Simulation summary

Task: estimate the PET-OMat-S (machine-learned potential) result for cubic manganese sulfide (Fm-3m).
Answer: heat of formation -0.5 eV/atom
In experiments on MnS (alabandite, Fm-3m), the formation enthalpy is -1.109 eV/atom (298 K).